r²SCAN+rVV10 run on trigonal Au3Cs2Br(10-11) surface (P-3m1, no. 164) finished: work function = 3.12 eV
r2SCAN meta-GGA run on tetragonal K6O(110) surface (I4/mmm, no. 139) finished: work function = 2.15 eV